Calculated properties

At the HSE06 on r2SCAN geometries level, an O atom (bonded to 2 In and 1 Ga; 3.30 Å from the defect) at an O vacancy (charge +2; the missing O was bonded to 1 In and 2 Ga; nearest metals Ga at 2.0 Å, Ga at 2.3 Å, In at 2.5 Å, Ga at 2.9 Å and Ga at 3.1 Å) in amorphous oxide of In and Ga in the atomic ratio 1:2 (remark: such values missed their lab check; a learned potential made the glass) shows a quadrupole coupling C_Q of ¹⁷O of 4.48 MHz. According to ωB97X-D3(BJ), gas-phase oxidative addition of CH$_{3}$CH$_{2}$I at Rh(hfac)(CO)$_{2}$ to form Rh(C$_{2}$H$_{5}$)(hfac)I(CO)$_{2}$ (hfac: hexafluoroacetylacetonate) has a Hirshfeld charge on the Rh in the product of 0.40 e. At the PBEsol level, interstitial C at the coincidence interface of Si-terminated NiSi2(111) with O-terminated α-quartz SiO2(0001) (one solute atom per 0.88 nm², matched at 7:4 surface cells, rotated by 19.1°, SiO2 strained by 2.4% and 2.4%) (remark: the same calculation in r2SCAN missed its lab check; an idealized interface, with no sites tried inside the SiO2; the partner has distorted; the conductor would break within itself first; the bare oxygen-rich face may have a lower form) shows a Rice-Wang change in the work of separation per solute atom (negative if embrittling) (solute on the NiSi2 fracture surface) of -0.24 eV. At the r2SCAN+rVV10 level, the reaction Si-N + HCl → Si-Cl + H-N of one molecule with one Si-N bond in silicon-rich hydrogenated amorphous silicon nitride (SiN:H) with 13% H (modelled as Si52N56H16) (lowest found in a search over such bonds) (remark: this method missed its lab check on reaction energies; the glass is a bond-switching model) shows a reaction energy (from the free gas and the empty glass, negative if favourable) of -0.97 eV. At the HSE06 at r2SCAN's lattice level, a B dopant on a Si site neighboring a C-site vacancy in 3C-silicon carbide (3C structure, +1 charge state, C3v site symmetry) shows a mean distance from B to 3 C neighbours (for the defect's B) of 1.637 Å. According to r2SCAN, a free-standing (110) slab, 1.14 nm thick, of copper in #225 (slab of 9 atomic layers, ordered F adlayer (5.5 atoms/nm²) on the top surface, 300 K, transport along [1$\bar{1}$0]) (remark: not checked against measurements) has a ballistic conductance per width (Fermi level shifted by -0.2 eV) of 11.6 G₀/nm, a ballistic conductance per width (Fermi level shifted by -0.1 eV) of 12.9 G₀/nm, a ballistic conductance per width (Fermi level shifted by +0.1 eV) of 12.3 G₀/nm and a ballistic conductance per width (Fermi level shifted by +0.2 eV) of 11.0 G₀/nm. According to harmonic transition-state theory on r2SCAN+rVV10//rev-vdW-DF2, the reaction Ru(acac)2(CO)2* → Ru(acac)2(CO)* + CO* on Ru(0001) precovered with 5.7 CO per nm² (1.59 nm² cell, acac: acetylacetonate) (remark: the same calculation in rev-vdW-DF2 missed its lab check on clean surfaces' barriers; any barrier to entering the layer is left out; may be too fast, as any rise to the separated fragments isn't counted) has a log10 of the reaction probability per collision from the gas (300 °C, if the layer doesn't block it) of 0.0. At the HSE06 level, Co on Ge's site in diamond-cubic Ge in Fd-3m (at the measured lattice, charge 0, spin 1/2, about C3v symmetry, nucleus: Ge with 4 Ge at 2.44 to 2.46 Å, 3.99 Å from the atom with the most spin, mean of 3 alike) (remark: may be spin-contaminated; the isotropic part lacks core polarization) shows a principal ⁷³Ge hyperfine value (smallest in size) of -8.16 MHz, a principal ⁷³Ge hyperfine value (middle in size) of -8.97 MHz and a principal ⁷³Ge hyperfine value (largest in size) of -9.12 MHz. At the HSE06 ΔSCF on r2SCAN+rVV10 geometries level, a C atom (in C9H17N2Zr; bonded to H, 2 C and Zr; one of 5 alike) of the adsorbed product of the step O-H* + ZrCp(NMe2)3 → O-Zr(C5H5)(NMe2)2* + HNMe2 on α-Al$_{2}$O$_{3}$ with a hydroxylated (0001) facet carrying terminal OH at 5.1 nm⁻² and bridged OH at 5.1 nm⁻² (adsorption density 0.73 nm⁻²) (remark: its lab check passed, but had no case like this; the product may have lower forms) shows a core-level C 1s binding energy (from the vacuum level of the adsorbate-free surface, calibrated to one measured line) of 290.75 eV. At the r2SCAN+rVV10 on rev-vdW-DF2 geometries level, an ordered monolayer of the phosphonic acid C12H11O3P (R-PO(OH)2 → RPO3H* + ½ H2, R = biphenyl-4-yl) on pristine (110) facet of Ta (remark: this kind of calculation missed its lab check; at one density or more, a proton has passed between the heads, so the equation gives their average form) shows a packing density with the lowest energy per molecule (out of 3.72, 4.35 and 5.21) of 3.72 molecules/nm². According to HSE06 ΔSCF, a Si atom (bonded to 3 C at 1.84 to 1.87 Å and 1 O at 1.85 Å; bonded to the added O; 3.3 Å into the 4H-SiC from the interface at the Si face (0001) of 4H-SiC) at a regular C-C bond with added O (charge +2; 0.9 Å into the 4H-SiC from the interface at the Si face (0001) of 4H-SiC) in a stack of SiO$_{2}$/4H-SiC stack with (0001) and (000-1) interfaces (model 4) (remark: atoms' shifts narrowly missed their lab check; one small model of the interface; atoms move off their sites; the passivant doesn't stay bonded at the defect; a bond of the stack has broken; the named bond stays whole, and another breaks; the frozen core made Si's shifts 12% too large in test molecules) has a core-level Si 2p binding-energy shift (relative to the same atom without the defect) of 1.99 eV. According to r2SCAN, O-vacancy defect near the interface of an amorphous SiO$_{2}$ film on amorphous InGaZnO$_{4}$ (0.8 Å into the amorphous InGaZnO4 from interface 1, total charge +2, reaction: among the atoms of H in the O vacancy + H on a nearby anion, a step that breaks Zn-O, Zn-O, O-H and Si-H and forms Ga-O, Zn-O, Zn-O, O-H and Si-H) (remark: one path at one site in one model; a more direct path may be much lower; an end point may not be fully relaxed; only one step of a longer route, starting from an intermediate; the reactants have a lower arrangement; only H's modes are counted; not checked against measurements) has a zero-point correction to the forward barrier (with hydrogen) of -0.160 eV, a zero-point correction to the forward barrier (with deuterium) of -0.113 eV, a zero-point correction to the reverse barrier (with hydrogen) of -0.162 eV, a zero-point correction to the reverse barrier (with deuterium) of -0.114 eV, a zero-point correction to the reaction energy (with hydrogen) of 0.001 eV and a zero-point correction to the reaction energy (with deuterium) of 0.001 eV. At the r2SCAN level, O at an interstitial site in molybdenum mononitride in #62 (ground-state site, kick-out geometry with O on the N site, O neighbors: 6 Mo and 4 N, matrix N shifted off-lattice, O source gas: O$_{2}$) (remark: not checked against measurements; the defect's cell may have distorted, which slightly raises its energy; the lowest interstitial has a host atom off its site, which may take a high barrier to reach; in the undisturbed crystal it would dissolve less, bind to vacancies much more strongly and perhaps move faster) shows a solution energy (without zero-point energy) of 0.84 eV and a solution energy (with zero-point energy) of 0.86 eV. At the RPBE on rescaled r2SCAN geometries level, a free-standing 1.38 nm thick (010) film of PdSi in Pnma (8 atomic layers, 300 K, current along [001]) (remark: not checked against measurements) shows a ballistic conductance per width of 5.31 G₀/nm, a ballistic conductance per cross-sectional area of 0.294 ×10¹⁵ S/m², a ratio to the bulk's ballistic conductance per area of 0.667 and a ratio to the bulk's conductivity (at the same constant relaxation time) of 0.359. At the harmonic transition-state theory on optB88-vdW//rev-vdW-DF2 level, the reaction CoH(PF3)4* → Co(PF3)4* + H* on Co/Si-terminated CoSi(100) precovered with 14.1 Si per nm² (1.56 nm² cell) (remark: the same calculation in rev-vdW-DF2 missed its lab check on clean surfaces' barriers; the surface itself rearranges; may be too fast, as any rise to the separated fragments isn't counted) shows a log10 of the forward rate constant in s⁻¹ (200 °C) of 12.5, a log10 of the forward rate constant in s⁻¹ (300 °C) of 12.6, a log10 of the forward rate constant in s⁻¹ (400 °C) of 12.7 and a log10 of the reaction probability per collision from the gas (300 °C) of 0.0. According to DD-RSH-CAM, a Ti dopant on an Al site in ordered Ga$_{0.75}$Al$_{0.25}$P in #215 (chemically ordered alloy) (remark: this method missed its lab check on levels) has an emission width at 300 K (hole capture at charge -1) of 0.21 eV. At the rev-vdW-DF2//r2SCAN+rVV10 level, the ligand transfer O* + COCl2 → O-COCl* + Cl*, which hands Cl to a top Hf atom (originally bonded to 6 O) on bare m-HfO$_{2}$($\bar{1}$11) surface (A = 1.31 nm² per surface cell) (remark: not checked against measurements; a lower path may exist; the saddle may be that of another motion) shows an activation barrier (from the adsorbed state) of 0.17 eV, a transition-state energy (relative to the separated reactants) of -0.55 eV, a reverse barrier of 1.94 eV and an overall barrier (largest rise from any state to a later one) of 0.17 eV. According to r2SCAN+rVV10//rev-vdW-DF2, CHC* → C2* + H* on Si-terminated NbSi$_{2}$(10$\bar{1}$2) with 11.7 Si/nm² preadsorbed (lateral cell area: 1.53 nm²) (remark: the same calculation in rev-vdW-DF2 missed its lab check on clean surfaces' barriers; the layer has a lower arrangement that the search missed; the barrier may be too high, as the path starts above the reactants' lowest state; the surface itself rearranges; a lower path, on which other bonds change too, may exist) has an energy of the transition state less that on the clean surface, both relative to the gas of 1.08 eV. At the r2SCAN+rVV10 level, the reaction Zr* + 4 F* + 2 iPrOH(g) → ZrF2(OiPr)2(g) + 2 HF(g) at the added Zr atom (originally bonded to 6 F) on β-ZrF$_{4}$(100) decorated with a single ZrF$_{4}$ unit (A = 1.54 nm² per surface cell) (remark: this method missed its lab check on which materials etch) shows an overall reaction energy per atom removed of 2.82 eV. At the r2SCAN level, Nb self-diffusion along the Σ5 (310)[001] symmetric tilt grain boundary in bcc Nb (remark: this method missed its lab check) shows a migration barrier of the Nb vacancy (along [001]) of 0.14 eV, a migration barrier of the Nb vacancy (along [1-30]) of 0.14 eV and a migration barrier of the Nb self-interstitial (along [001]) of 0.02 eV. According to harmonic transition-state theory on optB88-vdW//rev-vdW-DF2, the reaction Rh(EtCp)(cod)* → Rh(cod)* + (EtCp)* on Rh(111) precovered with 1.3 (EtCp) per nm² (1.57 nm² cell, cod: 1,5-cyclooctadiene) (remark: the same calculation in rev-vdW-DF2 missed its lab check on clean surfaces' barriers; the path may rise further; only an estimate, as no saddle converged; may be too fast, as any rise to the separated fragments isn't counted) has a log10 of the forward rate constant in s⁻¹ (200 °C) of 2.6, a log10 of the forward rate constant in s⁻¹ (300 °C) of 4.3 and a log10 of the forward rate constant in s⁻¹ (400 °C) of 5.5. At the HSE06 level, O at an interstitial site in low-density amorphous InGaZnO$_{4}$, ρ = 4.75 g cm⁻³ (site hosting a peroxide (O₂²⁻) unit at defect charge 0, one O lying 2.17 and 2.25 Å from two In, the other 2.09 Å from Zn and 2.16 Å from In, electron chemical potential at the CBM, ½O$_{2}$ reference state) (remark: a learned potential made the glass; not checked against measurements, and a related check on crystals missed; one site in one model; includes a lasting rearrangement of the glass) shows a formation energy (charge -2) of -1.68 eV. At the B3LYP-D4/C-PCM level, the second transition state in the aqueous oxidation of the Si-Si bond of Si(OH)3-SiH2OH (a cluster model of silicon) by H2O2 (3 further explicit waters, etchant at 1 mol/L, multistep oxidation; at this point: H transfer) shows a Si-Si distance (bond to the leaving group) of 2.373 Å and a magnitude of the imaginary frequency of 572 cm-1. At the G0W0@ωB97X-D3(BJ)//ωB97X-D3(BJ) level, gaseous In(CF3) (name: (trifluoromethyl)indium) (remark: not checked against measurements) shows a binding energy of occupied level 8 (counted from the highest, with levels of like energy grouped) of 22.1 eV, a binding energy of occupied level 9 (counted from the highest, with levels of like energy grouped) of 25.3 eV, a binding energy of occupied level 10 (counted from the highest, with levels of like energy grouped) of 36.8 eV and a binding energy of occupied level 11 (counted from the highest, with levels of like energy grouped) of 39.2 eV. According to r2SCAN, interstitial K in BN in F-43m has a distance from the K atom to its nearest neighbour, B (charge +1) of 1.59 Å. According to ωB97X-D3(BJ), the gas-phase reaction CpIn + CH$_{3}$SH → In(CH$_{3}$S) + C5H6 has a In-S distance (new bond in the first product) of 2.44 Å, a In-S Mayer bond order (new bond in the first product) of 0.99, a Hirshfeld charge on the In in the first product of 0.28 e, a H-C distance (new bond in the second product) of 1.11 Å and a H-C Mayer bond order (new bond in the second product) of 0.92. At the rev-vdW-DF2//r2SCAN+rVV10 level, the etch step (*N)3SiF + H(g) → (*N)2SiF• + *NH (H• breaking the Si-N back bond, from the N side) on a-Si$_{3}$N$_{4}$ (4.3 F nm⁻², 4.3 NH nm⁻²) (r(Si–F) 1.58 Å, r(Si–N) 1.73, 1.77 and 1.80 Å in the initial state, scission of the 1.73 Å bond, 1.16 nm² cell) (remark: not checked against measurements; one patch of a glass that a learned potential made; one site of one small amorphous model; the surface is metastable, as it has a lower form) shows an adsorption energy before reaction (negative if bound) of -0.28 eV and a reaction energy (from the separated reactants to the product, at the best site found) of -1.09 eV. According to CCSD(T)//ωB97X-D3(BJ), the gas-phase dissociative electron attachment e⁻ + Si(OH)(OEt)2 → Si(OEt)2 + OH⁻ (remark: not checked against measurements) has a thermochemical threshold energy at 0 K of 1.57 eV. At the harmonic transition-state theory on r2SCAN+rVV10//rev-vdW-DF2 level, the reaction Ir(EtCp)(CO)2* → Ir(CO)2* + (EtCp)* on Ir(111) precovered with 5.6 NH per nm² (lateral cell area: 1.61 nm²) (remark: the same calculation in rev-vdW-DF2 missed its lab check on clean surfaces' barriers; the layer rearranges into a higher form than its reference, and a lower one may exist; an adsorbate's ring lies on the surface, and has nearly left its metal; the layer has a lower arrangement that the search missed; the barrier may be too high, as the path starts above the reactants' lowest state; the search may have missed a lower arrangement of the layer; no saddle, and the path may rise further; may be too fast, as any rise to the separated fragments isn't counted) shows a log10 of the forward rate constant in s⁻¹ (200 °C) of 3.7, a log10 of the forward rate constant in s⁻¹ (300 °C) of 5.4 and a log10 of the forward rate constant in s⁻¹ (400 °C) of 6.6. According to r2SCAN+rVV10, the band of the bend of GeH bonded to Ge and two Si (the higher in wavenumber of 2 such; one mode per cell) at the reacting site after the step O-H* + MoO2Cl2 → O-MoO2Cl* + HCl on Si$_{0.5}$Ge$_{0.5}$(100) surface with OH on the dimer Si and H on the dimer Ge, in a zigzag pattern along each row (A$_{cell}$ = 1.2 nm²) (remark: not checked against measurements; one random arrangement of the alloy; the product may have lower forms) has an infrared intensity (per cell, field normal to the surface) of 0.6 km/mol. At the r2SCAN+rVV10 level, one triplet O2 molecule in a-TiO$_{2}$ (remark: not checked against measurements; a learned potential made the glass; the search can miss sites where the gas takes an electron or reacts) shows a solution energy at the lowest site (from the free gas, negative if bound, median over 5 cells) of 0.76 eV and a solution energy at the lowest site with zero-point energy (from the free gas, negative if bound, median over 5 cells) of 0.81 eV. At the r2SCAN with a full core hole level, an O atom (neighbours Zn at 1.91 Å (which has 4 O), In at 2.11 Å (5 O), In at 2.14 Å (6 O), Zn at 2.26 Å (5 O)) in a-InGaZnO (In:Ga:Zn = 4:2:3) (pristine, quenched model 5, 1 eV broadening, energies calibrated against the measured ZnO peak) (remark: such values missed their lab check; a learned potential made the glass) shows an onset of the O K-edge absorption (where the cross-section reaches 0.25 Mb) of 531.58 eV, a centroid of the O K-edge absorption (over 528 to 548 eV) of 538.60 eV, a peak energy of the O K-edge absorption (1st of 2 peaks) of 534.3 eV and a peak energy of the O K-edge absorption (2nd of 2 peaks) of 540.3 eV.